Calculated properties

tetragonal Ru$_2$Al$_3$ (space group I4/mmm, tetragonal), antisite mixing between the sublattices, LRO parameter 0.90, ordered = 1, random = 0; DFT-PBEsol; typical spacing from one ruthenium atom to the closest other ruthenium atom 3.01 Å; typical nearest-neighbor distance from Ru to Al 2.50 Å; typical spacing from one aluminum atom to the closest other aluminum atom 2.69 Å